rhombohedral SrAsFeSnO6 (R3, no. 146)
functional: PET-OMat-S (machine-learned potential)
bulk modulus B_0: 78 GPa

orthorhombic WCrO4 (Immm, no. 71)
functional: PET-OMat-S (machine-learned potential)
remark: doubtful: it relaxed to a cell whose proportions differ from the given one's by over 8%
bulk modulus B_0: 205 GPa

trigonal PbSi5C3Ge3 (P3m1, no. 156)
functional: GFN1-xTB (tight binding)
bulk modulus B_0: 104 GPa

trigonal ScCu2GaO4 (P-3m1, no. 164)
functional: MACE-MPA-0 (machine-learned potential)
bulk modulus B_0: 131 GPa